Calculations on Ge substituting for Ga in Hf4AuGaN2 (space group P-6m2) (1 in 4) with v2-sregTM yield a mean density of states in a window of roughly ±0.4 eV centred on E$_{F}$ of 0.357 states/eV per atom.

With MACE-MPA-0 (machine-learned potential), we obtain for the point defect Sr$_\text{Sc}$ in AlB2-type ScB$_{2}$ (space group P6/mmm, No. 191) (substituted fraction x = 1/8) a ΔE$_{sub}$ of 4.77 eV.

With GGA-PBEsol, we obtain for La4Hf2TiO12 (space group R-3) a heat of formation of -3.57 eV per atom.

Calculations on Sr3Fe2SnO9 (space group P-3m1) with r²SCAN yield a V/N of 12.0 Å^3/atom.

Calculations on Ag3 Al5 (space group P4/mmm, No. 123) with GGA-PBEsol yield a compression modulus of 97 GPa.

Calculations on Ag12 Au1 Cu1 (space group Cmmm, No. 65) with WC (remark: doubtful: it includes the strain energy of another functional's geometry) yield a heat of formation of 0.01 eV per atom.

With TASK, we obtain for the point defect W$_\text{Zr}$ in zircon (ZrSiO$_{4}$) (substituted fraction x = 1/8) (remark: doubtful: the run may have ended in a false, metastable or unconverged electronic or spin state) a calculated energy gap between occupied and unoccupied states of 0.000 eV.

With r²SCAN, we obtain for Cd2 Hg2 Se5 Zn1 (space group I$\bar{4}$m2, No. 119) a V/N of 27.8 Å^3/atom.

Calculations on the (101) surface of YMn2Ga4 (space group I4/mmm) (4.0 Å film) with HSEsol yield a mean density of states in a window of roughly ±0.2 eV centred on E$_{F}$ of 0.418 states/eV per atom, a spin polarization near the Fermi level of 9.09 % and a largest local magnetic moment (spin contribution) of 4.420 μB.

Calculations on ZrAuGa (space group F-43m) with r²SCAN yield a heat of formation of -0.65 eV per atom.

Calculations on Fe5 Ni3 Pd1 Pt1 (space group Amm2, No. 38) with HSE yield a mean density of states in a window of roughly ±0.2 eV centred on E$_{F}$ of 0.352 states/eV per atom, a spin polarization near the Fermi level of -46.34 % and a largest local magnetic moment (spin contribution) of 3.361 μB.

Calculations on the (001) surface of K2NiF4-type K2CoF4 (space group I4/mmm) (13.0 Å film) with GGA-PBEsol yield a magnetization M of 0.43 μ_B/atom.

Calculations on Ge substituting for As (site 1 of 2) in Ba8AgAs5 (space group I-4) (20% Ge) with DFT-LDA yield a net spin magnetic moment per cell of 0.995 μB.

With PET-MAD-S 1.6 (machine-learned potential), we obtain for In2 P1 Sb1 (space group Ima2, No. 46) a lowest optical phonon frequency at Γ (imaginary shown as negative) of 34.54 1/cm.

With GGA-PBEsol, we obtain for Cd1 Rh4 Sc2 Zn1 (space group P4/mmm, No. 123) a V/N of 15.3 Å^3/atom.

With GGA-PBEsol, we obtain for Co2 Lu4 Sn5 (space group C2/m, No. 12) a heat of formation of -0.56 eV per atom.